r2SCAN run on La2MgMn2N2P2 [I4/mmm] finished: volume = 17.2 Å³ per atom
r²SCAN+U+rVV10 run on Bi2Ni2O5 [P2] finished: density = 7.98 g/cm³, energy above competing phases = 57 meV/atom
r2SCAN run on wurtzite CdTe [P63mc], (11-20) surface finished: ionization potential = 5.57 eV [observed: CdTe (phase not stated): ionisation energy = 5.78 eV (p-type, quoted as hole affinity)]
r2SCAN run on Al2CoFe [Imma], (1 0 3) surface finished: work function = 3.78 eV
r²SCAN+rVV10 run on VSbP [P1] finished: density = 5.92 g/cm³, energy above competing phases = 50 meV/atom, cohesive energy = 4.33 eV/atom, states at Fermi level = 0.17 per eV per atom
PET-OMat, harmonic, on a structure that the potential relaxed and DFT didn't run on Gd2Zn2O5 [Pm] finished: lowest optical phonon at Γ (negative if imaginary) by a learned potential = 23 cm⁻¹, highest phonon at Γ without the LO shift by a learned potential = 585 cm⁻¹, lowest phonon among the waves that double the cell (negative if imaginary) by a learned potential = 11 cm⁻¹, most imaginary phonon (negative, or 0 if there is none) by a learned potential = 0 cm⁻¹, top of the phonon spectrum by a learned potential = 592 cm⁻¹, mean phonon frequency by a learned potential = 278 cm⁻¹
r2SCAN run on AuFePd6 [C2/m] finished: bulk modulus = 180 GPa
r2SCAN run on Li2MgTi3Sb2Te3 [P63mc] finished: shear modulus = 29 GPa, Young's modulus = 74 GPa